{"formula": "AuGe₂Zr", "sg": "P4/nmm", "xc": "DFT (r2SCAN)", "4d-projected electron count per Zr site in the occupied bands": 3.2, "mean energy of the filled zirconium 4d states measured from the Fermi level [eV]": -2.36, "5d-projected electron count per Au site in the occupied bands": 9.6, "mean energy of the filled gold 5d states measured from the Fermi level [eV]": -4.96, "4s-projected electron count per Ge site in the occupied bands": 1.4, "mean energy of the filled germanium 4s states measured from the Fermi level [eV]": -8.53}
{"formula": "LaMnNi₄", "sg": "Cmmm", "xc": "DFT (r2SCAN)", "5d-projected electron count per La site in the occupied bands": 2.6, "mean energy of the filled lanthanum 5d states measured from the Fermi level [eV]": -2.72, "4f-projected electron count per La site in the occupied bands": 0.2, "mean energy of the filled lanthanum 4f states measured from the Fermi level [eV]": -1.80, "3d-projected electron count per Mn site in the occupied bands": 5.6, "mean energy of the filled manganese 3d states measured from the Fermi level [eV]": -2.87}
{"formula": "PdPt₂Sn₃Y₃", "sg": "P6̄2m", "xc": "DFT (r2SCAN)", "5s-projected electron count per Sn site in the occupied bands": 1.3, "mean energy of the filled tin 5s states measured from the Fermi level [eV]": -7.95, "5p-projected electron count per Sn site in the occupied bands": 2.9, "mean energy of the filled tin 5p states measured from the Fermi level [eV]": -3.09}
{"formula": "Zr4AuGaC2", "sg": "P-6m2", "xc": "DFT (r2SCAN)", "4d-projected electron count per Zr site in the occupied bands": 2.9, "mean energy of the filled zirconium 4d states measured from the Fermi level [eV]": -2.55, "5d-projected electron count per Au site in the occupied bands": 9.6, "mean energy of the filled gold 5d states measured from the Fermi level [eV]": -4.84, "4s-projected electron count per Ga site in the occupied bands": 1.3, "mean energy of the filled gallium 4s states measured from the Fermi level [eV]": -5.69}
{"formula": "Ag₃Au₂Mg₂", "sg": "C2/m", "xc": "DFT (r2SCAN)", "4d-projected electron count per Ag site in the occupied bands": 9.9, "mean energy of the filled silver 4d states measured from the Fermi level [eV]": -5.06, "5d-projected electron count per Au site in the occupied bands": 9.8, "mean energy of the filled gold 5d states measured from the Fermi level [eV]": -4.78}
{"formula": "CsLiSO3·2H2O", "sg": "Cm", "xc": "DFT (r2SCAN)", "5p-projected electron count per Cs site in the occupied bands": 6.0, "occupied Cs 5p band center relative to the valence band maximum [eV]": -7.20, "1s-projected electron count per H site in the occupied bands": 0.4, "occupied H 1s band center relative to the valence band maximum [eV]": -7.74, "3p-projected electron count per S site in the occupied bands": 2.1, "occupied S 3p band center relative to the valence band maximum [eV]": -5.06}
{"formula": "Cu₂Hf₂Ti₃", "sg": "R3m", "xc": "DFT (r2SCAN)", "5d-projected electron count per Hf site in the occupied bands": 3.2, "mean energy of the filled hafnium 5d states measured from the Fermi level [eV]": -2.01, "3d-projected electron count per Ti site in the occupied bands": 3.0, "mean energy of the filled titanium 3d states measured from the Fermi level [eV]": -1.43, "3d-projected electron count per Cu site in the occupied bands": 9.6, "mean energy of the filled copper 3d states measured from the Fermi level [eV]": -3.54}
{"formula": "La₂MnPd₃Sb₄", "sg": "P4̄m2", "xc": "DFT (r2SCAN)", "4d-projected electron count per Pd site in the occupied bands": 9.4, "mean energy of the filled palladium 4d states measured from the Fermi level [eV]": -3.52, "5s-projected electron count per Sb site in the occupied bands": 1.6, "mean energy of the filled antimony 5s states measured from the Fermi level [eV]": -9.97, "5p-projected electron count per Sb site in the occupied bands": 3.6, "mean energy of the filled antimony 5p states measured from the Fermi level [eV]": -3.62}
{"formula": "Rh₂RuY₃", "sg": "Cmmm", "xc": "DFT (r2SCAN)", "4d-projected electron count per Y site in the occupied bands": 2.0, "mean energy of the filled yttrium 4d states measured from the Fermi level [eV]": -2.19, "4d-projected electron count per Ru site in the occupied bands": 7.5, "mean energy of the filled ruthenium 4d states measured from the Fermi level [eV]": -1.58, "4d-projected electron count per Rh site in the occupied bands": 8.4, "mean energy of the filled rhodium 4d states measured from the Fermi level [eV]": -2.28}
{"formula": "AgRbTe", "sg": "Pmma", "xc": "r2SCAN+rVV10", "4p-projected electron count per Rb site in the occupied bands": 6.0, "occupied Rb 4p band center relative to the valence band maximum [eV]": -11.42, "4d-projected electron count per Ag site in the occupied bands": 9.9, "occupied Ag 4d band center relative to the valence band maximum [eV]": -4.17, "5s-projected electron count per Te site in the occupied bands": 1.8, "occupied Te 5s band center relative to the valence band maximum [eV]": -10.40}
{"formula": "Fe₂Ni₇", "sg": "P6̄2m", "xc": "DFT (r2SCAN)", "3d-projected electron count per Fe site in the occupied bands": 6.7, "mean energy of the filled iron 3d states measured from the Fermi level [eV]": -3.22, "3d-projected electron count per Ni site in the occupied bands": 8.8, "mean energy of the filled nickel 3d states measured from the Fermi level [eV]": -2.25}
{"formula": "Ba₃GaO₅", "sg": "I4/mcm", "xc": "DFT (r2SCAN)", "5p-projected electron count per Ba site in the occupied bands": 5.9, "mean energy of the filled barium 5p states measured from the Fermi level [eV]": -10.53, "4s-projected electron count per Ga site in the occupied bands": 0.5, "mean energy of the filled gallium 4s states measured from the Fermi level [eV]": -4.40, "4p-projected electron count per Ga site in the occupied bands": 0.8, "mean energy of the filled gallium 4p states measured from the Fermi level [eV]": -2.36}
{"formula": "nickel(II) metaphosphate", "sg": "C2/c", "xc": "r2SCAN+U", "3d-projected electron count per Ni site in the occupied bands": 8.2, "occupied Ni 3d band center relative to the valence band maximum [eV]": -1.95, "3p-projected electron count per P site in the occupied bands": 1.1, "occupied P 3p band center relative to the valence band maximum [eV]": -6.27, "2p-projected electron count per O site in the occupied bands": 5.1, "occupied O 2p band center relative to the valence band maximum [eV]": -3.46}
{"formula": "BaGa₂Sr₂", "sg": "P4/mbm", "xc": "DFT (r2SCAN)", "5p-projected electron count per Ba site in the occupied bands": 5.9, "mean energy of the filled barium 5p states measured from the Fermi level [eV]": -14.14, "4s-projected electron count per Ga site in the occupied bands": 1.5, "mean energy of the filled gallium 4s states measured from the Fermi level [eV]": -5.61, "4p-projected electron count per Ga site in the occupied bands": 3.0, "mean energy of the filled gallium 4p states measured from the Fermi level [eV]": -1.14}
{"formula": "Ga₄Pd₃Zr₂", "sg": "Cmce", "xc": "DFT (r2SCAN)", "4d-projected electron count per Zr site in the occupied bands": 3.0, "mean energy of the filled zirconium 4d states measured from the Fermi level [eV]": -1.88, "4d-projected electron count per Pd site in the occupied bands": 9.2, "mean energy of the filled palladium 4d states measured from the Fermi level [eV]": -3.78, "4s-projected electron count per Ga site in the occupied bands": 1.1, "mean energy of the filled gallium 4s states measured from the Fermi level [eV]": -6.86}
{"formula": "CaGa₂Te₄", "sg": "I4̄", "xc": "r2SCAN+rVV10", "4s-projected electron count per Ga site in the occupied bands": 1.1, "occupied Ga 4s band center relative to the valence band maximum [eV]": -6.61, "4p-projected electron count per Ga site in the occupied bands": 1.9, "5s-projected electron count per Te site in the occupied bands": 1.7, "occupied Te 5s band center relative to the valence band maximum [eV]": -10.36, "5p-projected electron count per Te site in the occupied bands": 4.5}
{"formula": "Hf₄In₃Mo", "sg": "P4/mmm", "xc": "DFT (r2SCAN)", "5p-projected electron count per In site in the occupied bands": 2.3, "mean energy of the filled indium 5p states measured from the Fermi level [eV]": -3.15}
{"formula": "Au₄Bi₄Sr₃", "sg": "Immm", "xc": "r2SCAN+rVV10", "5d-projected electron count per Au site in the occupied bands": 9.8, "mean energy of the filled gold 5d states measured from the Fermi level [eV]": -4.62, "6s-projected electron count per Bi site in the occupied bands": 1.9, "mean energy of the filled bismuth 6s states measured from the Fermi level [eV]": -11.01, "6p-projected electron count per Bi site in the occupied bands": 3.9, "mean energy of the filled bismuth 6p states measured from the Fermi level [eV]": -2.84}
{"formula": "Y2CoF8", "sg": "C2/m", "xc": "r2SCAN+U", "4d-projected electron count per Y site in the occupied bands": 0.9, "occupied Y 4d band center relative to the valence band maximum [eV]": -4.96, "3d-projected electron count per Co site in the occupied bands": 7.1, "occupied Co 3d band center relative to the valence band maximum [eV]": -2.15, "2p-projected electron count per F site in the occupied bands": 5.6, "occupied F 2p band center relative to the valence band maximum [eV]": -4.22}
{"formula": "C₁₄H₂₀N₂O", "sg": "P1̄", "xc": "r2SCAN+rVV10", "2p-projected electron count per N site in the occupied bands": 3.1, "occupied N 2p band center relative to the valence band maximum [eV]": -4.74}
{"formula": "C₃H₇NNiO₇", "sg": "P2₁2₁2₁", "xc": "r2SCAN+U+rVV10", "2p-projected electron count per C site in the occupied bands": 2.0, "occupied C 2p band center relative to the valence band maximum [eV]": -6.28, "2p-projected electron count per O site in the occupied bands": 4.7, "occupied O 2p band center relative to the valence band maximum [eV]": -3.65}
{"formula": "K₃O₈RhV₂", "sg": "P3̄m1", "xc": "DFT (r2SCAN)", "3p-projected electron count per K site in the occupied bands": 6.0, "occupied K 3p band center relative to the valence band maximum [eV]": -12.47, "4d-projected electron count per Rh site in the occupied bands": 7.1, "occupied Rh 4d band center relative to the valence band maximum [eV]": -2.57, "3d-projected electron count per V site in the occupied bands": 3.0, "occupied V 3d band center relative to the valence band maximum [eV]": -4.13}
{"formula": "AgAlAu₄Sc₂", "sg": "R3̄m", "xc": "DFT (r2SCAN)", "3p-projected electron count per Al site in the occupied bands": 2.7, "mean energy of the filled aluminum 3p states measured from the Fermi level [eV]": -3.83}
{"formula": "Hg3SiSe2F6", "sg": "P-3m1", "xc": "r2SCAN+rVV10", "5d-projected electron count per Hg site in the occupied bands": 9.9, "occupied Hg 5d band center relative to the valence band maximum [eV]": -5.04, "3p-projected electron count per Si site in the occupied bands": 0.6, "occupied Si 3p band center relative to the valence band maximum [eV]": -4.03, "4p-projected electron count per Se site in the occupied bands": 4.5, "occupied Se 4p band center relative to the valence band maximum [eV]": -1.64}